First-principles data

Crystal & Case & Theory & Remark & ⁶⁷Zn isotropic hyperfine interaction A_iso [MHz] & b(⁶⁷Zn) (hyperfine convention A∥ = a + 2b) [MHz] \\
\hline
zinc(II) oxide & rhenium substituting for zinc, charge +3, spin 1, about C3v symmetry, nucleus: Zn with 4 O at 1.90 to 2.23 Å, 3.11 Å from the atom with the most spin, mean of 3 alike & r2SCAN on HSE06 geometries & the isotropic part lacks core polarization & 12.6 & 0.33 \\